DFT results

* the reaction Ru(acac)2(CO)2* → Ru(CH3C(O)CHC(CH2)O)(acac)(CO)2* + H* on Ru(10-15) precovered with 8.9 H per nm², 1.69 nm² cell, acac: acetylacetonate: RPBE//rev-vdW-DF2 (remark: any barrier to entering the layer is left out) apparent activation barrier, referenced to the gas-phase reactant 2.35 eV